DFT results

1. amorphous InGaZnO4 (cooled at 3 K/ps), Ga atom (bonded to 5 O; 3.41 Å from the defect) at an O vacancy holding one H (charge -1; as H on metal; the missing O was bonded to 1 In, 1 Ga and 1 Zn; nearest metals In at 1.7 Å, Ga at 1.8 Å, Zn at 2.1 Å, Zn at 2.8 Å and Ga at 3.1 Å): LAK on r2SCAN geometries (remark: such values missed their lab check; a learned potential made the glass; metals trap two of the electrons, and in HSE06 such forms are almost never as stable as charge +1) ⁷¹Ga quadrupolar coupling constant C_Q -18.6 MHz
2. the gas-phase silylation MoOCl4 + SiHCl3 → MoO(SiCl3)Cl3 + HCl: ωB97X-D3(BJ) interatomic distance R(Mo-Si) of the newly created bond in the first product 2.57 Å, Mayer bond order of the new Mo-Si bond in the first product 0.84, first product's Hirshfeld charge on molybdenum 0.70 e, length of the newly formed H–Cl bond in the second product 1.28 Å, Mayer bond order between the newly bonded H and Cl atoms in the second product 0.99
3. amorphous Y₂O₃/amorphous SiO₂ heterostructure, mean line of the regular O atoms inside the amorphous Y2O3 in a stack: r2SCAN ΔSCF on HSE06 geometries (remark: one small model of the interface) O 1s photoelectron binding energy E_b (from the a-Y₂O₃ valence-band top, scale anchored to one experimental line) 527.63 eV
4. the aqueous cleavage of the Si-O bond of Si(OSiH3)2(OCH3)-OSiH3 (a cluster model of SiO2) by water (helped by H3PO4), 3 further explicit waters, etchant at 1 mol/L, associative path: r2SCAN-D4/SMD//B3LYP-D4 (remark: this method missed its lab check) ΔG(separated reactants → adduct IM3) at 25 °C 64.4 kJ/mol, Gibbs energy of the fourth transition state relative to the separated reactants (Si-O breaks and 3 H transfers, 25 °C) 97.4 kJ/mol, G_rel of the product complex (25 °C, reference: infinitely separated reactants) 33.8 kJ/mol
5. gaseous GeMe2I2, name: diiododimethylgermane: CCSD(T)//ωB97X-D3(BJ) (remark: not checked against measurements) first vertical ionization energy 9.11 eV, adiabatic ionisation potential (AIP) for forming the rearranged cation 8.78 eV, adiabatic electron affinity 1.21 eV
6. bare Mo(110) versus amorphous TiO2 with 4.1 OH per nm², initial uptake of MoCl5 after the inhibitor pyridine (100 Pa; a full layer wherever it stays), precursor at 10 Pa: transition-state theory on r2SCAN+rVV10 (no better than guessing on published processes) (remark: this method missed its lab check on sticking probabilities; first steps on ideal surfaces, not a film's selectivity; one patch of a glass that a learned potential made; this approach missed its lab check on selectivity; uptake on Mo(110) may be too high) log10 of the relative uptake rate on Mo(110) versus TiO₂ at 250 °C 0.0, log10 of the relative uptake rate on Mo(110) versus TiO₂ at 400 °C 0.1
7. beta-Si₃N₄, Bi-for-Si substitution (Bi_Si), charge +1, atom: Si with 4 N at 1.73 to 1.77 Å, 3.8 Å from the defect: HSE06 ΔSCF on r2SCAN geometries (remark: such values missed their lab check; the frozen core may make Si's shifts 10 to 20% too large) ΔE_B(Si 2p) relative to the perfect crystal 0.60 eV
8. gaseous tfac, name: the neutral radical of the trifluoroacetylacetonato ligand: ωB97X-D3(BJ) Hirshfeld group charge of CH₃ 0.07 e, lowest partial atomic charge (Hirshfeld) of any carbon not bound to hydrogen 0.11 e, highest Hirshfeld atomic charge of any C without C–H bonds 0.23 e, lowest Hirshfeld partial charge on any O atom -0.23 e, most positive stockholder (Hirshfeld) charge of any O atom -0.19 e, Hirshfeld group charge of CH 0.10 e